Simulation summary

crystal & space group & theory & remark & formation energy [eV per atom] & lab value \\
\hline
tantalum niobium nitride Ta2NbN5 & Cmc21 & DFT-PBEsol & - & -1.1 & - \\
SnGeSeTe & Pm & DFT (LDA) & - & -0.2 & - \\
BiAsF10 & P4/m & DFT (LDA) & doubtful: it includes the strain energy of another functional's geometry & -2.0 & - \\
Bi4Sb4Te11Se & Pm & PBE+D3(BJ) & - & -0.2 & - \\
magnesium aluminum silicide MgAl3Si8 & R-3m & DFT-r2SCAN & - & 0.2 & - \\
lithium niobium sulfide Li3NbS4 & P-43m & DFT-PBEsol & - & -1.1 & - \\
CSi3 & R3m & DFT-PBE & doubtful: it includes the strain energy of another functional's geometry & 0.3 & - \\
SiGe4C3 & P-43m & PET-OMat-S (machine-learned potential) & - & 0.5 & - \\
alpha-CaH2 & - & DFT-PBE & - & -0.6 & formation enthalpy -189 kJ/mol (298.15 K) \\
lead ruthenium oxide PbRuO4 & P-421m & DFT-PBE & - & -0.9 & - \\
indium aluminum nitride In3Al2N5 & Cm & PET-OMat-S+D3(BJ) (machine-learned potential) & - & -0.6 & - \\
hafnium titanium niobium nitride Hf2Ti2NbN5 & R3m & DFT-r2SCAN & - & -1.7 & - \\